Calculated properties

VSi2 in P6222, F trapped at a vacancy of Si by PBEsol on rescaled r²SCAN geometries (remark: not checked against measurements) => log10 of the vacancy concentration per host atom required to trap 50% of the F at 100 °C -42.8, log10 of the vacancy concentration per host atom required to trap 50% of the F at 400 °C -24.0, log10 of the vacancy concentration per host atom required to trap 50% of the F at 800 °C -15.3